When rock-salt yttrium nitride is calculated with DFT-LDA (remark: doubtful: the gap is so narrow that the bands may be crossed or inverted), the computed band gap is 0.06 eV. When it is measured, the band gap is 1.5 eV.
We ran PBEsol+SOC on MoSi₇C₈ (space group I4̄m2) and found that its density of states within about 0.4 eV of the Fermi level is 0.235 states/eV per atom, its largest spin moment on one atom is 1.043 μB and its largest orbital moment on one atom, in size is 0.018 μB.
We ran HSE on the (100) facet of zinc oxide (space group I4/m) (8.2 Å film) and found that its computed smallest direct gap is 3.132 eV. When bulk ZnO (P63mc) is measured, the band gap is 3.37 eV (300 K).
When a substitutional Al dopant (12-fold site) in A15 tungsten (1 in 32) is calculated with r2SCAN+SOC, the density of states within about 0.4 eV of the Fermi level is 0.423 states/eV per atom.
When NaAgTeI₆ (space group R3) is calculated with HSE06+D3, the volume is 38.3 Å³ per atom.
We ran MS0 on a 2D sheet of HfZrS₂Te₂ (space group P2/m) (1 layer) (remark: doubtful) and found that its work function is 5.05 eV.
We ran GGA-PBEsol on a thin (100)-oriented layer of ordered Hf₀.₅Ti₀.₅C (about 10 Å thick ({110} on the underlying cubic axes)) and found that its lattice constant a is 4.487 Å, its lattice constant b is 6.307 Å, its mean distance to the nearest neighbour is 2.099 Å and its height between the outermost atoms is 7.797 Å.
We ran r2SCAN+rVV10 on PtNi₅Al₆ (space group Cmmm) and found that its density of states within about 0.4 eV of the Fermi level is 0.416 states/eV per atom.
When InAlNSb (space group P3m1) is calculated with PET-OMAD-S (machine-learned potential), the elastic constant C44 is 14.43 GPa, the Poisson's ratio (Hill average) is 0.391, the longitudinal speed of sound in a polycrystal is 4.062 km/s, the transverse speed of sound in a polycrystal is 1.719 km/s and the elastic Debye temperature is 208.4 K.
We ran r²SCAN on the (110) surface of LiMoOsAl (space group F-43m) (4.3 Å film) and found that its work function is 3.72 eV.
We ran DFT-LDA on a thin (100)-oriented layer of VCo₄Ga₃ (about 8 Å thick ({110} on the underlying cubic axes)) and found that its net magnetic moment is 0.00 μB per atom.
When BaCaIrGa (space group R3m) is calculated with SOGGA, the density of states within about 0.2 eV of the Fermi level is 0.787 states/eV per atom and the mean Fermi velocity is 2.654 10⁵ m/s.
When the (010) facet of Y₆Rh₅Cu (space group Cmmm) (21.5 Å film) is calculated with DFT-LDA (remark: doubtful: it includes the strain energy of another functional's geometry), the surface energy is 1.60 J/m².
We ran HSE on ordered Mg₀.₅Cd₀.₅S (space group P4̄m2) and found that its computed band gap is 3.00 eV.
We ran GAM on a vanadium substitutional on Mo (next to 2 S, 3 Se and 1 Te) in Mo₄S₂Se₅Te (space group Pm) (1 in 16) (remark: doubtful: it includes the strain energy of another functional's geometry) and found that its substitution energy is 0.27 eV.
When the (100) facet of SrPb₂F₆ (space group Immm) (8.3 Å film) is calculated with HSE, the ionization potential is 7.20 eV.
When a neutral Cd vacancy defect in CdZn₃S₃Se (space group P3m1) (32-atom cell) is calculated with r²SCAN (remark: doubtful: the moment doesn't fit the electron count, so bands are partly filled on this k-mesh), the net spin moment of the cell is 0.974 μB and the largest spin moment on one atom is 0.134 μB.
We ran HSE on a thin (100)-oriented layer of SrIr₂Si₂ (about 8 Å thick (on the ordered crystal's own axes), with Co for the outermost Ir) and found that its density of states within about 0.2 eV of the Fermi level is 0.493 states/eV per atom.
When Pt substituting for Ru (site 4 of 4) in Ta3NbRu4 (space group P4/mmm) (6.25% Pt) is calculated with SOGGA, the density of states within about 0.4 eV of the Fermi level is 0.802 states/eV per atom.
We ran GGA-PBEsol on NbW4Mo (space group P3m1) and found that its elastic constant C33 is 456.7 GPa, its elastic constant C44 is 146.7 GPa, its Poisson's ratio (Hill average) is 0.301, its longitudinal speed of sound in a polycrystal is 5.409 km/s, its transverse speed of sound in a polycrystal is 2.888 km/s and its elastic Debye temperature is 382.3 K.
When the (110) surface of Sr3Al2Ge4 (space group C2/m) (15.8 Å film) is calculated with GGA-PBEsol (remark: doubtful: the differences between the cells may be largely numerical noise or rounding), the work function is 3.10 eV.
When the (010) facet of ordered HgSe₀.₅Te₀.₅ (space group Pmn2₁) (9.0 Å film) is calculated with LAK, the computed smallest direct gap is 0.791 eV.
We ran GGA-PBEsol on the (100) facet of Hf₂Ni₂Ga (space group P4/mbm) (10.3 Å film) and found that its density of states within about 0.2 eV of the Fermi level is 0.825 states/eV per atom.
We ran vdW-DF on the (110) facet of TiFe₂Rh (space group F4̄3m) (8.3 Å film) (remark: doubtful) and found that its density of states within about 0.2 eV of the Fermi level is 0.742 states/eV per atom, its spin polarisation near the Fermi level is -40.10 % and its largest spin moment on one atom is 2.819 μB.
When Hf₃Ir₂CuAl₃ (space group P6̄2m) is calculated with HSE (remark: doubtful: it includes the strain energy of another functional's geometry), the formation energy is -0.88 eV per atom.
When the (001) facet of rubidium triiodide (space group Pnma) (14.7 Å film) is calculated with GGA-PBEsol, the electron affinity is 4.14 eV.
When the (001) surface of V3CrMn (space group Cmcm) (6.1 Å film) is calculated with DFT-LDA, the work function is 4.67 eV.
When GaSiGe₂C₃N (space group Pm) is calculated with AFQMC, the cohesive energy is 5.470 eV/atom.
We ran DFT-LDA on SnPtTe₃S (space group P1) and found that its computed band gap is 0.00 eV.
When a Ba substitutional on Ca (12-fold site) in Ca₃Au₂Zn₂Sb₄ (space group P3̄m1) (1 in 9) is calculated with GGA-PBEsol, the density of states within about 0.4 eV of the Fermi level is 0.149 states/eV per atom.
We ran GGA-PBEsol on Co substituting for Si in Zn2SiO4-V (space group Imma) (1 in 4) and found that its substitution energy is 6.51 eV.
When a neutral Pd vacancy defect (next to 3 Ca, 5 Pd and 3 Sb) in Ca₂Pd₉Sb₄ (space group P3̄m1) (45-atom cell, from the pure elements) is calculated with r²SCAN, the formation energy is -0.03 eV.